Calculated properties

HfV8Mo3 (P3m1, No. 156), manganese on the vanadium site (site 4 of 4), 1/24 substitution | r2SCAN+rVV10 | density of states within about 0.4 eV of the Fermi level: 0.733 states/eV per atom
LaZnSi (P63/mmc), In substituting for Si, 1 in 12 | DFT (LDA) | density of states within about 0.4 eV of the Fermi level: 0.635 states/eV per atom
Ca3In12Sn (P4/mmm, No. 123), magnesium on the indium site (site 3 of 5), 1/24 substitution | BEEF-vdW | density of states within about 0.4 eV of the Fermi level: 0.492 states/eV per atom
Ta3W2Mo4 (P-3m1, No. 164) | optB88-vdW | density of states within about 0.4 eV of the Fermi level: 0.494 states/eV per atom
ZrCoSiGe (R3m) | DFT (LDA) | density of states within about 0.4 eV of the Fermi level: 0.574 states/eV per atom
Ta2Nb2CN3 (P-3m1, No. 164) | DFT-PBEsol | density of states within about 0.4 eV of the Fermi level: 0.368 states/eV per atom | shear modulus (Hill average): 146.5 GPa | Young's modulus (Hill average): 381.5 GPa | elastic constant C11: 494.6 GPa | elastic constant C12: 165.4 GPa | elastic constant C13: 275.0 GPa
ZrInSn (Cmcm, No. 63), neutral vacancy on the indium sublattice, 36-atom supercell | DFT-PBEsol | density of states within about 0.4 eV of the Fermi level: 0.499 states/eV per atom
Ta3MnSe8 (Imm2), P substituting for Se (site 4 of 4), 1 in 16 | rVV10 (remark: not the ground state) | density of states within about 0.4 eV of the Fermi level: 0.521 states/eV per atom | spin polarisation near the Fermi level: -7.86 % | net spin moment of the cell: 3.375 μB | largest spin moment on one atom: 2.003 μB
Ta5Mo (C2/m, No. 12), scandium on the tantalum site (site 3 of 3), 1/20 substitution | r2SCAN+D3(BJ)-ATM | density of states within about 0.4 eV of the Fermi level: 1.032 states/eV per atom
La2Ag4InGa3 (P-4m2, No. 115), neutral vacancy on the gallium sublattice (4-fold site), 30-atom supercell | HISS | density of states within about 0.4 eV of the Fermi level: 0.495 states/eV per atom
AuCu5Ga2 (I4/mmm, No. 139), neutral gold-on-gallium antisite, 32-atom supercell | HISS | density of states within about 0.4 eV of the Fermi level: 0.223 states/eV per atom
Hf2NbC3 (P-3m1, No. 164), zirconium on the niobium site, 1/4 substitution | DFT-r2SCAN | density of states within about 0.4 eV of the Fermi level: 0.210 states/eV per atom
Ag6InSb (P4/mmm, No. 123), neutral indium interstitial, 32-atom supercell | r2SCAN+rVV10 | density of states within about 0.4 eV of the Fermi level: 0.266 states/eV per atom
Fe3Pd4Ni (C2/m, No. 12) | DFT-r2SCAN | density of states within about 0.4 eV of the Fermi level: 0.647 states/eV per atom | spin polarisation near the Fermi level: -61.41 % | largest spin moment on one atom: 3.478 μB
MgPd4Zn2Ga (P4/mmm, No. 123) | vdW-DF-cx | density of states within about 0.4 eV of the Fermi level: 0.311 states/eV per atom
NbMnRuIr (F-43m, No. 216), neutral iridium-on-manganese antisite, 32-atom supercell | DFT-HSE06 | density of states within about 0.4 eV of the Fermi level: 0.202 states/eV per atom | spin polarisation near the Fermi level: 8.67 % | net spin moment of the cell: 36.5 μB | largest spin moment on one atom: 4.274 μB